Computed values

DFT-r2SCAN run on Zr–Hf–O glass (30.7 at.% Zr, 2.7 at.% Hf and 66.7 at.% O) (remark: a learned potential made the glass) finished: static relative permittivity = 24.8
DFT-r2SCAN run on Al–Si–Y–Hf–O–N glass (26.1 at.% Al, 8.7 at.% Si, 4.6 at.% Y, 2.1 at.% Hf, 41 at.% O and 17.6 at.% N) (remark: a learned potential made the glass) finished: static relative permittivity = 9.69
DFT-r2SCAN run on Y–Hf–Al–O glass (28.8 at.% Y, 5.4 at.% Hf, 4.7 at.% Al and 61.1 at.% O) (remark: a learned potential made the glass) finished: static relative permittivity = 17.9
DFT-r2SCAN run on amorphous Si67P20Zr13 oxide (remark: a learned potential made the glass) finished: static relative permittivity = 4.95
DFT-r2SCAN run on amorphous B48H42N10 at 2.148 g/cm³ (remark: a learned potential made the glass) finished: static relative permittivity = 7.82
DFT-r2SCAN run on Hf–Ta–O glass (16.7 at.% Hf, 14.2 at.% Ta and 69 at.% O) (remark: a learned potential made the glass) finished: static relative permittivity = 20.1
DFT-r2SCAN run on Si–La–B–O glass (21.4 at.% Si, 7.5 at.% La, 6.8 at.% B and 64.3 at.% O) (remark: a learned potential made the glass) finished: static relative permittivity = 7.29
DFT-r2SCAN run on GeSbSe glass (atomic ratio Ge:Sb:Se = 9:23:68) (remark: a learned potential made the glass) finished: static relative permittivity = 15.6
DFT-r2SCAN run on amorphous Si71Y29 oxide (remark: a learned potential made the glass) finished: static relative permittivity = 7.39
DFT-r2SCAN run on B–K–Si–Al–O glass (17.6 at.% B, 12 at.% K, 9.4 at.% Si, 3.9 at.% Al and 57.1 at.% O) (remark: a learned potential made the glass) finished: static relative permittivity = 5.17
DFT-r2SCAN run on amorphous Si76C24 at 2.550 g/cm³ (remark: a learned potential made the glass) finished: static relative permittivity = 15.8
DFT-r2SCAN run on amorphous Si67Al33 oxynitride with 37% N (remark: a learned potential made the glass) finished: static relative permittivity = 7.32
DFT-r2SCAN run on amorphous La64Mg29Si7 oxide (remark: a learned potential made the glass) finished: static relative permittivity = 21.9
DFT-r2SCAN run on amorphous Zr53Ta27Hf14Sr6 oxide (remark: a learned potential made the glass) finished: static relative permittivity = 21.3
DFT-r2SCAN run on SiN₀.₂₃₅ glass (2.563 g/cm3) (remark: a learned potential made the glass) finished: static relative permittivity = 16.0
DFT-r2SCAN run on Ti–Ta–Te–O glass (7.4 at.% Ti, 7.1 at.% Ta, 17.7 at.% Te and 67.8 at.% O) (remark: a learned potential made the glass) finished: static relative permittivity = 23.2
DFT-r2SCAN run on Si–La–Ti–O glass (17.7 at.% Si, 12 at.% La, 5.7 at.% Ti and 64.7 at.% O) (remark: a learned potential made the glass) finished: static relative permittivity = 13.4
DFT-r2SCAN run on Al–Si–O glass (33.5 at.% Al, 5.4 at.% Si and 61.1 at.% O) (remark: a learned potential made the glass) finished: static relative permittivity = 8.34
DFT-r2SCAN run on amorphous Si75P10B9Y6 oxide (remark: a learned potential made the glass) finished: static relative permittivity = 4.46
DFT-r2SCAN run on La–Hf–Al–O glass (14.7 at.% La, 12 at.% Hf, 10.9 at.% Al and 62.4 at.% O) (remark: a learned potential made the glass) finished: static relative permittivity = 17.8
DFT-r2SCAN run on Al–Mg–Hf–O glass (29 at.% Al, 10 at.% Mg, 2.5 at.% Hf and 58.5 at.% O) (remark: a learned potential made the glass) finished: static relative permittivity = 9.74
DFT-r2SCAN run on Hf–Ti–O glass (30.3 at.% Hf, 3 at.% Ti and 66.7 at.% O) (remark: a learned potential made the glass) finished: static relative permittivity = 18.4
DFT-r2SCAN run on Ta–Nb–O glass (21.7 at.% Ta, 6.9 at.% Nb and 71.4 at.% O) (remark: a learned potential made the glass) finished: static relative permittivity = 21.2
DFT-r2SCAN run on Hf–Zr–O–N glass (28.9 at.% Hf, 6.3 at.% Zr, 53.1 at.% O and 11.7 at.% N) (remark: a learned potential made the glass) finished: static relative permittivity = 20.3
DFT-r2SCAN run on Ta–Hf–Si–O glass (18.2 at.% Ta, 6.4 at.% Hf, 5.8 at.% Si and 69.7 at.% O) (remark: a learned potential made the glass) finished: static relative permittivity = 13.2
DFT-r2SCAN run on amorphous Si70Ca30 oxynitride with 19% N (remark: a learned potential made the glass) finished: static relative permittivity = 7.82
DFT-r2SCAN run on amorphous La90Zr10 oxynitride with 39% N (remark: a learned potential made the glass) finished: static relative permittivity = 27.2
DFT-r2SCAN run on amorphous Ti50La42Hf8 oxide (remark: a learned potential made the glass) finished: static relative permittivity = 26.2
DFT-r2SCAN run on amorphous In17Ge16Se67 (remark: a learned potential made the glass) finished: static relative permittivity = 13.1
DFT-r2SCAN run on Zr–Hf–Al–O–N glass (14.7 at.% Zr, 11.8 at.% Hf, 10.3 at.% Al, 52.4 at.% O and 10.7 at.% N) (remark: a learned potential made the glass) finished: static relative permittivity = 18.9
DFT-r2SCAN run on Hf–Ba–Ti–O glass (15.2 at.% Hf, 13.6 at.% Ba, 9.1 at.% Ti and 62.1 at.% O) (remark: a learned potential made the glass) finished: static relative permittivity = 17.1
DFT-r2SCAN run on In–Sn–W–O glass (30.7 at.% In, 3.7 at.% Sn, 3 at.% W and 62.5 at.% O) (remark: a learned potential made the glass) finished: static relative permittivity = 16.8